According to r2SCAN, single hydrogen atom at an oxygen vacancy site in amorphous In-W-Zn oxide, cation ratio In:W:Zn = 3:1:2 (charge state 0, H bonded to Zn (1.59 Å) and In (2.00 Å), closest O 2.57 Å away from H) (remark: a learned potential made the glass) has a QTAIM charge of H of -0.43 e.
At the r2SCAN level, an excess hydrogen atom in a-Ti42C17N41 (in one cell, at the highest saddle of the easiest endless path, with nearby atoms N 1.30, Ti 1.83, Ti 2.10 Å away) (remark: a learned potential made the glass) shows a Bader charge Q_B of hydrogen of -0.06 e, an approximate partial volume of H of 1.5 Å3 and a largest displacement of any host atom (here Ti) of 0.18 Å.
At the r2SCAN level, hydrogen interstitial defect in a-Sn-Zn-O, Sn/Zn = 1/1 (q = 0, d(H–Sn) = 2.21 Å, d_min(H···O) = 2.22 Å) (remark: a learned potential made the glass) shows a QTAIM charge of H of -0.08 e.
At the r2SCAN level, an excess hydrogen atom in a-W2C (most stable site in one supercell, with W atoms at 1.88, 1.93 and 2.00 Å) (remark: a learned potential made the glass) shows a Bader charge Q_B of hydrogen of -0.42 e, an approximate partial volume of H of 1.4 Å3 and a largest displacement of any host atom (here W) of 0.07 Å.
At the r2SCAN level, an extra H atom in amorphous Ta50Si20N30 (in one cell, at the most stable site, with nearby atoms Ta 1.91, Ta 1.97, Ta 2.00, Ta 2.05 Å away) (remark: a learned potential made the glass) shows a Bader charge Q_B of hydrogen of -0.64 e, an approximate partial volume of H of 1.9 Å3 and a largest displacement of any host atom (here Ta) of 0.10 Å.